Calculated properties

Ti₂ScSi₂ (space group P4/mbm, No. 127) | GGA-PBEsol | c33: 176.5 GPa | c44: 108.3 GPa | Poisson's ratio νH in the Hill approximation: 0.211 | longitudinal wave speed cL in a polycrystal: 7.849 km/s | speed of sound (shear waves, polycrystal): 4.753 km/s | Debye temperature ΘD from the average sound velocity: 622.8 K